Mg on In's site in ZnInGaO4 (R3m) was studied in DD-RSH-CAM (remark: a charge may not be stable; this method missed its lab check on levels), where its free-to-bound emission linewidth at 300 K (electron capture in charge state 0) equals 0.72 eV.
A Si atom (in a molecule with no bond to the surface; bonded to C and 3 Cl) of intact adsorbed Si(nPr)Cl3 on a-SiO2 (4.1 OH/nm²) (θ = 0.69 nm⁻²) was studied in r2SCAN ΔSCF on r2SCAN+rVV10 geometries (remark: its lab check passed, but had no case like this; one small patch, and a learned potential made the glass; the surface is metastable, as it has a lower form), where its BE(Si 2p3/2) relative to E_vac of the surface prior to adsorption (single-line experimental calibration) equals 108.54 eV, its binding energy offset of the silicon 2p3/2 photoemission peak from the substrate's own peak equals -0.32 eV, its Si 2p3/2 BE shift from the substrate line (initial-state part only) equals 0.19 eV and its Si 2p3/2 XPS shift due to final-state effects, measured from the substrate's own peak equals -0.51 eV.